DD-r2SCAN + one-dimensional multiphonon theory with HSE06 coupling predicts that the Mg-B pair (Mg_Si–B_Si) in 4H-silicon carbide in P63mc (kk configuration on Si sites, total magnetic moment 3 μ_B for q = 0 and 2 μ_B for q = -1, metastable configuration for q = -1) (remark: the spin is unsure; the carrier changes its orbital on the way; such values missed their lab check badly, and real capture can be far faster) has a direct NMP hole capture cross section, 300 K, charge state -1 of 4.7e-15 cm².
r2SCAN + one-dimensional multiphonon theory with HSE06 coupling predicts that the H-Hf pair (H_i–Hf_Al) in alpha-alumina (spin state with total moment 1 μB for defect charge +1 and 0 μB for defect charge 0) (remark: one charge is never the lowest (negative U); such values missed their lab check badly, and real capture can be far faster) has a direct NMP hole capture cross section, 300 K, charge state 0 of 7.2e-16 cm².
DD-r2SCAN + one-dimensional multiphonon theory with HSE06 coupling gives a Ti monovacancy (V_Ti) in rutile titanium dioxide in P42/mnm (spin state with total moment 1 μB for defect charge -3 and 0 μB for defect charge -4) (remark: one charge is never the lowest (negative U); depends on the cell's size; such values missed their lab check badly, and real capture can be far faster) an electron capture cross section by direct multiphonon emission at room temperature for the defect in charge state -3 of 4.5e-21 cm².
DD-r2SCAN + one-dimensional multiphonon theory with HSE06 coupling gives the Be-B pair (Be_Ga–B_Ga) in wurtzite gallium nitride (spin state with total moment 1 μB for defect charge 0 and 0 μB for defect charge -1) (remark: the pair isn't bound at some charges; from an extrapolated curve; other routes probably dominate; such values missed their lab check badly, and real capture can be far faster) a direct NMP hole capture cross section, 300 K, charge state -1 of 1.2e-14 cm².
DD-r2SCAN + one-dimensional multiphonon theory with HSE06 coupling gives substitutional Mo on the Al site (Mo_Al) in wurtzite aluminum nitride (spin state with total moment 3 μB for defect charge 0 and 4 μB for defect charge -1, metastable form of the defect at charge 0) (remark: the carrier changes its orbital on the way; such values missed their lab check badly, and real capture can be far faster) an electron capture cross section by direct multiphonon emission at room temperature for the defect in charge state 0 of 5.6e-19 cm².
HSE06 + one-dimensional multiphonon theory gives a N interstitial (N_i) in monoclinic zirconia (spin state with total moment 0 μB for defect charge -1 and 1 μB for defect charge -2) (remark: a lower electronic state was found; one charge is never the lowest (negative U); one vibration describes it poorly; the host also self-traps holes; other routes probably dominate; such values missed their lab check badly, and real capture can be far faster) a direct NMP hole capture cross section, 300 K, charge state -2 of 1e-21 cm², a direct NMP hole capture cross section, 150 K, charge state -2 of 4.6e-22 cm², a direct NMP hole capture cross section, 450 K, charge state -2 of 3.4e-21 cm², a hole trapping coefficient at room temperature via direct multiphonon emission, trap charge state -2 prior to capture of 6.7e-15 cm³/s and a thermal activation energy of σp near 300 K, hole capture by the defect in charge state -2 of 0.06 eV.
r2SCAN + one-dimensional multiphonon theory with HSE06 coupling gives the H-vacancy pair (H_i–V_O) in ordered Hf0.5Zr0.5O2 in Pc (2Hf+1Zr-coordinated O site (mean 2.11 Å), net spin polarization 1 μB in the +2 charge state and 0 μB in the +1 charge state, +1 state taken in its metastable configuration) (remark: one charge is never the lowest (negative U); the pair isn't bound at some charges; other routes probably dominate; near or past the s-wave limit, so it only shows fast capture; such values missed their lab check badly, and real capture can be far faster) an electron capture cross section by direct multiphonon emission at room temperature for the defect in charge state +2 of 7.4e-14 cm².
DD-r2SCAN + one-dimensional multiphonon theory with HSE06 coupling predicts that Zn on Si's site next to interstitial Co in diamond cubic Si in Fd-3m (net spin 0 μB at charge +1 and 1 μB at charge 0) (remark: may be a broken-symmetry spin state; the spin is unsure; the carrier changes its orbital on the way; from an extrapolated curve; such values missed their lab check badly, and real capture can be far faster) has a direct NMP hole capture cross section, 300 K, charge state 0 of 2.4e-14 cm².